Formula; System; Functional; Remark; Result
IF5 adsorbed on α-cristobalite SiO2(101) with 4.9 single silanols per nm²; coverage 0.61 per nm², intact; r²SCAN+rVV10; this method missed its lab check; adsorption energy (negative if bound) -0.72 eV
C2H6 on Mo(321); -; optB88-vdW//rev-vdW-DF2; the same calculation in rev-vdW-DF2 missed its lab check; "adsorption energy (negative if bound) -0.40 eV; formation energy (against CH4(g) and H2(g)) 0.31 eV"
HfCl4 adsorbed on TiN(111), with a full layer of O in the places of the next N, and H on one O in three; coverage 1.08 per nm², intact; r²SCAN+rVV10 in VASP; "not checked against measurements; an idealized termination"; adsorption energy (negative if bound) -1.39 eV
SiMe3Cl adsorbed on bare monoclinic HfO2(001); 0.95 intact molecules per nm²; RPA@PBEsol//r²SCAN+rVV10; "not checked against measurements; the surface is metastable, as it has a lower form; at best metastable, as a reacted form is lower in r2SCAN+rVV10; a bond of the surface opens"; adsorption energy (negative if bound) -1.25 eV